Calculated properties

At the DFT-r2SCAN level, Ba3Ni17Ga10 (R-3m) shows a shear modulus of 33 GPa and a Young's modulus of 89 GPa.